Calculated properties

Crystal  Case  Method  Remark  Result
GaN (wurtzite), Be content 4.17% and Ge content 4.17% of cation sites  unstressed, disorder represented by a single Ga44Be2Ge2N48 quasirandom cell  DFT (r2SCAN)  not checked against measurements  lattice constant a 3.168 Å; lattice constant c 5.159 Å
polar orthorhombic (Pca21) Hf0.5Zr0.5O2 with Mg on 3.12% of the cation sites, compensating vacancies on 1.56% of the O sites and uncompensated vacancies on 1.56% of the O sites  stress-free, one quasi-random Zr16Hf15MgO62 cell  DFT (PBEsol)  not checked against measurements  lattice constant a 5.218 Å; lattice constant b 5.035 Å; lattice constant c 5.063 Å